{"formula": "hexagonal Ti5Sn3S", "sg": "P63/mcm", "xc": "r²SCAN", "colour CIELAB (L*)": 74, "colour CIELAB (a*)": 3, "colour CIELAB (b*)": 1, "colour CIELAB (C*)": 3}
{"formula": "Hf2TiCu", "sg": "P4/mmm", "xc": "r²SCAN", "colour CIELAB (L*)": 83, "colour CIELAB (a*)": 1, "colour CIELAB (b*)": 10, "colour CIELAB (C*)": 10}
{"formula": "orthorhombic Ni6ZnGa5", "sg": "Cmmm", "xc": "r²SCAN", "colour CIELAB (L*)": 70, "colour CIELAB (a*)": 2, "colour CIELAB (b*)": -1, "colour CIELAB (C*)": 2}
{"formula": "monoclinic Ca3Mg7Ga4", "sg": "C2/m", "xc": "r²SCAN", "colour CIELAB (L*)": 83, "colour CIELAB (a*)": 0.00, "colour CIELAB (b*)": -1, "colour CIELAB (C*)": 1}